## reaction Rh(C2H4)2(acac)* → Rh(CH3C(O)CHC(CH2)O)(C2H4)2* + H* on Rh(111) precovered with 6.4 CH3 per nm², 1.57 nm² cell, acac: acetylacetonate
harmonic transition-state theory on RPBE//rev-vdW-DF2 results
remark: the barrier may be too high, as the path starts above the reactants' lowest state; any barrier to entering the layer is left out; may be too fast, as any rise to the separated fragments isn't counted
log10(reaction probability per collision from the gas) at 300 °C, site blocking by the layer ignored: -34.8